First-principles data

r2SCAN+rVV10 predicts that Ca3GeSe3S (I-4) has a calculated E_gap of 1.46 eV. HSE06 hybrid DFT predicts that AgAu2ScGa2O6 (#12) has a calculated E_gap of 1.98 eV. HSE06+D3 gives TlGaO2(OH)2 (#62) a calculated E_gap of 2.52 eV. HSE06 hybrid DFT gives Lu7AgGe4O20 (#2) a calculated E_gap of 1.89 eV. HSE06 hybrid DFT predicts that CdGa7Al7PbAs16 (#5) has a calculated E_gap of 0.94 eV. r2SCAN meta-GGA predicts that HfNi10ZnAl8 (#87) has a calculated E_gap of 0.00 eV. r2SCAN meta-GGA predicts that Hf3TaMn3Fe5 (#156) has a calculated E_gap of 0.00 eV. r2SCANh predicts that Cu2SiSe3 (#9) has a calculated E_gap of 1.38 eV. HSE06 hybrid DFT gives LiSr4BiTe3 (#59) a calculated E_gap of 1.81 eV. HSE06 hybrid DFT gives Zn4GeTe5 (#82) a calculated E_gap of 1.68 eV. HSE06 hybrid DFT predicts that ordered In0.5Ga0.5F3 (#148) has a calculated E_gap of 7.03 eV. HSE06 hybrid DFT gives ErPdAs (F-43m) (remark: 4f levels left out) a calculated E_gap of 0.53 eV. HSE06 hybrid DFT gives GeTa2O6 (#15) a calculated E_gap of 3.34 eV. HSE06 hybrid DFT gives GdHf7O15F (P1) a calculated E_gap of 5.79 eV. HSE06 hybrid DFT predicts that CaCoSc2SbI4 (#160) has a calculated E_gap of 1.31 eV. HSE06 hybrid DFT gives Sc2Hf3Ir3Cu2Sn2Sb3 (R3m) a calculated E_gap of 0.93 eV. HSE06 hybrid DFT gives LuInF6 (R-3) a calculated E_gap of 7.94 eV. HSE06 hybrid DFT gives LiScZr11O23 (#1) a calculated E_gap of 2.10 eV. G0W0 with spin-orbit coupling gives Rb4InHf2SnTaO12 (#156) a calculated E_gap of 5.36 eV. HSE06 hybrid DFT predicts that La5Y3O12 (#199) has a calculated E_gap of 5.15 eV. r2SCAN meta-GGA predicts that Y11ThTa3TcO28 (#1) has a calculated E_gap of 2.27 eV. r2SCAN meta-GGA gives GeO2 (Ia-3) a calculated E_gap of 3.51 eV. In experiments on GeO2 (rutile, P42/mnm), the optical gap is 5.35 eV (direct-allowed transition). HSE06+D3 predicts that Zn9O8(OH)F (C2) has a calculated E_gap of 2.63 eV. r2SCAN+U gives perovskite CuSeO3 a calculated E_gap of 1.63 eV. When CuSeO3 (phase not stated) is measured, the band gap is 3.9 eV. HSE06 hybrid DFT predicts that Al7As3S6 (#22) has a calculated E_gap of 2.59 eV. HSE06 hybrid DFT predicts that Tl3TeO3F3 (R3m) has a calculated E_gap of 4.03 eV. HSE06 hybrid DFT predicts that Rb2MgCl4 (#139) has a calculated E_gap of 6.37 eV. r2SCAN meta-GGA predicts that Y4GaTe3 (P63/mmc) has a calculated E_gap of 0.00 eV. r2SCAN+rVV10 gives PbZn6In8Se20 (#82) a calculated E_gap of 0.63 eV. HSE06 hybrid DFT predicts that K3Ba(CN2)(OCN)3 (P1) has a calculated E_gap of 4.07 eV. r2SCAN meta-GGA predicts that TaMn6Si6 (P6/mmm) has a calculated E_gap of 0.00 eV. HSEsol predicts that Ba16CuAl6TaSb8S40 (#8) has a calculated E_gap of 1.71 eV.